According to PBE, CsH2SbO4 (No. 4) (-0.75% isotropic strain within the (001) plane) has a volume of 18.4 Å³/atom. At the PBE+D3 level, wurtzite HgTe (No. 186) shows a bulk modulus of 39 GPa. Measurements on HgTe (zincblende, F-43m) find a bulk modulus of 47.5 GPa (low-temperature limit). At the r2SCAN level, Hf3Nb2O10 (No. 139) (-2.4% isotropic strain within the (001) plane) (remark: doubtful: the average over energy may be far from the value at the Fermi level itself, and can even change the other way) shows a density of states within about 0.4 eV of the Fermi level of 0.537 states/eV per atom. At the PET-OMat-S (machine-learned potential) level, ordered In0.75Ga0.25 (No. 65) shows a volume of 25.3 Å³/atom. According to SCAN, YAl3InN5 (No. 44) has a volume of 10.4 Å³/atom. At the PBEsol level, Ti2VC3 (No. 71) shows a lattice constant a of 2.990 Å, a lattice constant b of 4.232 Å, a lattice constant c of 8.987 Å, a density of 5.337 g/cm³, a mean distance to the nearest neighbour of 2.104 Å and a shortest distance from Ti to its first shell of neighbours of 2.116 Å. According to SevenNet-l3i5 (machine-learned potential), Li2SbAsO6 (No. 148) (100% unlike-species pairs, R-3 ordering) has a volume of 11.0 Å³/atom. At the optB88-vdW level, ordered W0.25Mo0.75Te2 (No. 44) (-3.6% isotropic strain within the (001) plane) shows an electron effective mass of 0.47 m_e.